{"compound": "(100) tetragonal BeLiAs surface", "space_group": "#129", "system": "9.4 Å thick film", "method": "PBE", "γ_surf [J/m²]": 0.59}
{"compound": "CoAgAl", "space_group": "I4mm", "system": "(100) surface, 7.3 Å film", "method": "PBEsol", "remark": "doubtful: it includes the strain energy of another functional's geometry", "γ_surf [J/m²]": 2.10}
{"compound": "(110) tetragonal SnGeTe2 surface", "space_group": "#123", "system": "12.2 Å thick film", "method": "r2SCAN", "remark": "doubtful: it includes the strain energy of another functional's geometry", "γ_surf [J/m²]": 0.12}
{"compound": "MgZn2O3", "space_group": "Imm2", "system": "(010) surface, 19.4 Å film", "method": "PBE", "remark": "doubtful: it includes the strain energy of another functional's geometry", "γ_surf [J/m²]": 0.94}